When platinum incorporated on the zirconium sublattice (PtZr) in m-ZrO2 (charge +1, spin 1/2, about C1 symmetry, nucleus: Zr with 7 O at 2.03 to 2.38 Å, 2.38 Å from the atom with the most spin) is calculated with DD-PBE0 on HSE06 geometries (remark: hardly checked against measurements for such a metal; the isotropic part lacks core polarization), the axial ⁹¹Zr hyperfine coupling b (A∥ = a + 2b) is 0.30 MHz.